rVV10 gives a sheet of Li2OsCl6 (space group R-3) (1 layer) a cleaving energy of 0.3 J/m2. r2SCAN-L gives monoclinic Ag3 K2 O6 Rb1 (space group P2/m, #10) a calculated bandgap of 0.7 eV.